ωB97X-D3(BJ) predicts that the encounter complex for gas-phase conversion of NiCl$_{2}$ and SiH$_{2}$I$_{2}$ into NiClI and SiH$_{2}$ClI by ligand exchange (triplet state) has a Ni-Cl distance (bond that the reaction breaks) of 2.14 Å, a Ni-Cl Mayer bond order (bond that the reaction breaks) of 0.93, a Si-I distance (bond that the reaction breaks) of 2.46 Å, a Si-I Mayer bond order (bond that the reaction breaks) of 0.99, a Ni-I distance (bond that the reaction forms) of 2.62 Å and a Ni-I Mayer bond order (bond that the reaction forms) of 0.55.